First-principles data

## LiCoAs (space group P4/nmm), (100) surface, 9.4 Å film
DFT (PBE) results
density of states within about 0.2 eV of the Fermi energy: 0.672 states/eV per atom

## Cr, film with its surfaces parallel to the (111) planes, thickness ~7 Å, Mn replacing the outermost Cr atoms
DFT-LDA results
remark: doubtful
density of states within about 0.2 eV of the Fermi energy: 0.951 states/eV per atom
spin polarization P close to the Fermi level: 12.32 %
largest single-site spin moment (m_max): 2.430 μB